Computed values

Q: What does GFN1-xTB (tight binding) give for Si2CGe [R3m] (+1.6% biaxial strain in the (0001) plane, other dimensions held)?
A: The DOS within ~0.2 eV of E_F is 0.088 states/eV per atom, the E_strained − E_unstrained is 5.693 meV/atom and the mean in-plane normal stress in the tension-positive convention is 3.376 GPa.

Task: estimate the PBEsol result for NaLaTi2O6 [P4/mmm] (remark: doubtful).
Answer: average electron effective mass 0.60 m_0